Within DFT (PBEsol), the (110) surface of Nb<sub>4</sub>Mo<sub>3</sub>Cr [P4/mmm, No. 123] (9.0 Å thick layer) is found to have a ⟨d<sub>NN</sub>⟩ of 2.644 Å, a film thickness t from the outermost nuclear positions of 6.663 Å and a minimum interatomic distance of 2.507 Å.
A neutral Mo vacancy (next to 2 Mo and 6 Nb) in Nb3Mo5 [Im-3m] (32-atom cell) was studied in PBEsol+DMFT, where its maximum dynamically screened moment of a d shell in the paramagnetic state equals 0.096 Bohr magnetons and its largest instantaneous d-shell magnetic moment equals 1.783 Bohr magnetons.
A Sb dopant on an As site in TeAsI [C2/m, No. 12] (substitution level 1/12) was studied in PBE0-1/3, where its calculated largest energy gap near the Fermi level equals 2.208 eV and its calculated HOMO-LUMO energy gap ΔE<sub>HL</sub> equals 2.208 eV.
Within DFT-LDA, a neutral missing Zn atom (site 1 of 2) in Mg<sub>3</sub>CdZn<sub>2</sub>S<sub>6</sub> [R3m, No. 160] (calculated in a cell of 48 atoms) (remark: doubtful: the moment doesn't fit the electron count, so bands are partly filled on this k-mesh) is found to have a total magnetic moment per cell of 1.893 Bohr magnetons and a largest atomic spin magnetic moment of 0.512 Bohr magnetons.